Si at the Σ7 (321)[-111] symmetric tilt grain boundary in fcc Ir, one solute atom per 0.83 nm² by r²SCAN (remark: only its sign was checked against measurements) => solute-induced change in the work of separation per solute atom in the Rice-Wang model, lowest-energy site on either fracture surface (negative = embrittling) -1.12 eV, change in ideal work of separation per area, solute in its most stable free-surface site on either side -0.22 J/m2
pair of neutral Mn and Kr atoms in vacuum, lowest electronic state found, classical scattering, repulsive part of the potential, vs. center-of-mass energy by scalar-relativistic ωB97M-V (remark: not checked against measurements) => momentum transfer cross-section σmt at a collision energy of 100 eV 3.98 Å², momentum transfer cross-section σmt at a collision energy of 300 eV 2.42 Å², momentum transfer cross-section σmt at a collision energy of 1000 eV 1.29 Å², momentum transfer cross-section σmt at a collision energy of 3000 eV 0.638 Å²
zircon-type hafnium(IV) silicate, Hf-site vacancy, charge -4, atom: Si with 4 O at 1.58 to 1.66 Å, 3.0 Å from the defect by HSE06 ΔSCF on r2SCAN geometries (remark: such values missed their lab check; the frozen core may make Si's shifts 10 to 20% too large) => Si 2p core-level binding energy shift from the defect-free crystal -1.70 eV
amorphous SiO2 with 4.1 OH/nm², reaction [CH3O3S]* + Hf(NMe2)4 → NMe2* + [CH3O3S]Hf(NMe2)3 (Hf(NMe2)4 = tetrakis(dimethylamido)hafnium) at a full inhibitor layer of methanesulfonic acid (bound by MeSO3H + OH* → CH3SO3* + H2O; 3.4 per nm²), in-plane cell area 1.45 nm² by optB88-vdW//r2SCAN+rVV10 (remark: not checked against measurements; an unconfirmed saddle; one patch of a glass that a learned potential made; the slab has a lower form) => saddle-point energy relative to the isolated reactants -0.33 eV, activation energy from the adsorbed state 0.76 eV
nitrogen substituting for oxygen in amorphous gallium zinc oxide with Ga:Zn = 5:1, at the oxygen site whose three bonds to gallium measured 1.85, 1.85 and 1.89 Å before defect formation by HSE (remark: a learned potential made the glass; not checked against measurements, and a related check on crystals missed; one site in one model) => incorporation energy of ½N2 into the O vacancy (initial charge 0, final charge -1, Fermi energy at the CBM, negative if exothermic) -0.85 eV, incorporation energy of ½N2 into the O vacancy (initial charge +2, final charge -1, Fermi energy at the CBM, negative if exothermic) -1.19 eV
decomposition of adsorbed CCN to adsorbed CN and adsorbed atomic carbon over the Ni-terminated (100) surface of δ-Ni2Si (lattice constants b < a < c) by optB88-vdW//rev-vdW-DF2 (remark: not checked against measurements) => reaction energy E_rxn, non-interacting separate adsorbates -0.15 eV
amorphous InGaZnO_x (In/Ga/Zn molar ratio 3/1/1), O atom (bonded to 3 In and 1 Ga; 3.46 Å from the defect) at an O vacancy holding two H (charge +2; as one H on metal and a hydroxyl; the missing O was bonded to 3 In; nearest metals In at 1.8 Å, In at 2.5 Å, In at 2.7 Å, Zn at 3.3 Å and In at 3.5 Å) by r²SCAN (remark: such values missed their lab check; a learned potential made the glass) => oxygen-17 quadrupolar coupling C_Q -2.47 MHz, electric field gradient asymmetry parameter 0.62
gaseous Ru(C2H5)Cp(CO)2, at 10 Pa with 100 Pa N2 as the bath gas by unimolecular rate theory on ωB97M-V//PBE0-D3(BJ) (remark: this method missed its lab check on main-group rates) => lg(k_upper / s⁻¹) at 100 °C, one-step unimolecular decomposition, sum over channels -0.7, lg(k_upper / s⁻¹) at 200 °C, one-step unimolecular decomposition, sum over channels 3.2, lg(k_upper / s⁻¹) at 300 °C, one-step unimolecular decomposition, sum over channels 5.5, lg(k_upper / s⁻¹) at 400 °C, one-step unimolecular decomposition, sum over channels 6.3, temperature for an upper-limit total one-step unimolecular decomposition rate of 0.01 s⁻¹ 75 °C